ordered Ge$_{0.2}$Si$_{0.8}$ (#12) was studied in DFT-r2SCAN, where its lattice constant a equals 12.86 Å, its lattice constant b equals 3.879 Å, its lattice constant c equals 9.497 Å, its density equals 2.981 g/cm³, its mean distance to the nearest neighbour equals 2.362 Å and its β of the conventional cell equals 119.5 °. Within DFT-r2SCAN, MoNiRu$_2$ (#187) (pressure: 4.5 GPa) is found to have a lattice constant a of 2.703 Å, a lattice constant c of 8.352 Å, a density of 11.21 g/cm³, a mean distance to the nearest neighbour of 2.574 Å, a shortest distance from Ru to its first shell of neighbours of 2.541 Å and a longest distance from Ru to its first shell of neighbours of 2.703 Å. When SnS2 (P-3m1) is measured, a = 3.645 Å (CdI2 type (C6)) and the density is 4.5 g/cm³ (hexagonal). Within r²SCAN+D3(BJ), 2H-tin(IV) sulfide is found to have a lattice constant a of 3.658 Å, a lattice constant c of 5.945 Å, a density of 4.407 g/cm³, a mean distance to the nearest neighbour of 2.569 Å, a shortest distance from S to its first shell of neighbours of 2.569 Å and a longest distance from S to its first shell of neighbours of 2.569 Å. BiSbO3 (Pna21) was studied in DFT-r2SCAN, where its lattice constant a equals 5.542 Å, its lattice constant b equals 12.66 Å, its lattice constant c equals 5.056 Å, its density equals 7.093 g/cm³, its mean distance to the nearest neighbour equals 2.017 Å and its mean distance from Bi to its 5 nearest neighbours equals 2.294 Å. MgCd3S4 (P3m1) was studied in DFT-HSE06, where its lattice constant a equals 4.135 Å, its lattice constant c equals 13.40 Å, its density equals 4.100 g/cm³ and its mean distance to the nearest neighbour equals 2.511 Å. GeS$_4$Sb$_2$ (#166) ((0001) plane strained biaxially by -3%) was studied in r²SCAN+rVV10, where its lattice constant a equals 3.749 Å, its lattice constant c equals 38.28 Å, its density equals 4.752 g/cm³, its mean distance to the nearest neighbour equals 2.643 Å, its shortest distance from Ge to its first shell of neighbours equals 2.666 Å and its longest distance from Ge to its first shell of neighbours equals 2.666 Å. ordered Ga$_{0.5}$Al$_{0.5}$N (#59) (pressure: 8 GPa) was studied in DFT-r2SCAN, where its lattice constant a equals 2.894 Å, its lattice constant b equals 4.090 Å, its lattice constant c equals 5.798 Å, its density equals 6.036 g/cm³, its mean distance to the nearest neighbour equals 2.017 Å and its shortest distance from Al to its first shell of neighbours equals 2.000 Å. Within DFT-r2SCAN, Al$_2$CNSc$_6$ (#225) (-2.4% axial strain in the [111] direction) is found to have a lattice constant a of 8.859 Å, a density of 3.343 g/cm³, a mean distance to the nearest neighbour of 2.387 Å, a shortest distance from Sc to its first shell of neighbours of 2.207 Å, a longest distance from Sc to its first shell of neighbours of 2.223 Å and a mean transverse strain of 0.448 %. Within DFT-r2SCAN, ordered In$_{0.5}$Ga$_{0.5}$P$_{0.5}$Sb$_{0.5}$ (#156) is found to have a lattice constant a of 4.241 Å, a lattice constant c of 6.991 Å, a density of 5.142 g/cm³ and a mean distance to the nearest neighbour of 2.491 Å. CrO$_4$Sn (#65) was studied in DFT-r2SCAN, where its lattice constant a equals 6.500 Å, its lattice constant b equals 6.548 Å, its lattice constant c equals 3.053 Å, its density equals 5.998 g/cm³, its mean distance to the nearest neighbour equals 1.940 Å and its mean distance from Cr to its 6 nearest neighbours equals 1.928 Å. ordered SrZr$_{0.5}$Ti$_{0.5}$O$_3$ (#12) ((001) plane strained biaxially by -0.8%) was studied in DFT-r2SCAN, where its lattice constant a equals 9.723 Å, its lattice constant b equals 5.625 Å, its lattice constant c equals 5.707 Å, its density equals 5.331 g/cm³, its mean distance to the nearest neighbour equals 2.087 Å and its shortest distance from Sr to its first shell of neighbours equals 2.536 Å. AsLiOSr$_2$ (#123) was studied in DFT-HSE06, where its lattice constant a equals 5.021 Å, its lattice constant c equals 4.190 Å, its density equals 4.294 g/cm³ and its mean distance to the nearest neighbour equals 2.496 Å. Within DFT-r2SCAN, MgNaP (#129) is found to have a lattice constant a of 4.292 Å, a lattice constant c of 6.887 Å, a density of 2.049 g/cm³ and a mean distance to the nearest neighbour of 2.690 Å. Within DFT-r2SCAN, AgAu$_2$Cu$_2$ (#15) ((001) plane strained biaxially by +1.5%) is found to have a lattice constant a of 4.977 Å, a lattice constant b of 13.86 Å, a lattice constant c of 4.823 Å, a density of 13.60 g/cm³, a mean distance to the nearest neighbour of 2.706 Å and a shortest distance from Ag to its first shell of neighbours of 2.722 Å. Ti2As (I4/mmm) was studied in DFT-r2SCAN, where its lattice constant a equals 3.670 Å, its lattice constant c equals 14.16 Å, its density equals 5.943 g/cm³ and its mean distance to the nearest neighbour equals 2.603 Å. chalcopyrite zinc tin nitride (#122) ((001) plane strained biaxially by -1%) was studied in DFT-HSE06, where its lattice constant a equals 4.701 Å, its lattice constant c equals 9.667 Å, its density equals 6.594 g/cm³, its mean distance to the nearest neighbour equals 2.055 Å, its shortest distance from N to its first shell of neighbours equals 2.054 Å and its longest distance from N to its first shell of neighbours equals 2.056 Å.